formula	case	functional	remark	molecular desorption activation energy from the local Arrhenius slope at 250 °C [eV]	base-10 logarithm of the rate constant for desorption of the intact molecule in s⁻¹ at 150 °C	base-10 logarithm of the rate constant for desorption of the intact molecule in s⁻¹ at 250 °C	base-10 logarithm of the rate constant for desorption of the intact molecule in s⁻¹ at 350 °C	base-10 logarithm of the rate constant for desorption of the intact molecule in s⁻¹ at 450 °C
SiO2 (amorphous, dried, strained exposed Si, 1.4 free OH/nm²)	RuO4 adsorbed, 1.45 nm² of surface per supercell	transition-state theory on HSE06-D3(BJ)//r²SCAN+rVV10	not checked against measurements; one patch of a glass that a learned potential made; the slab has a lower form	0.62	9.3	10.7	11.7	12.3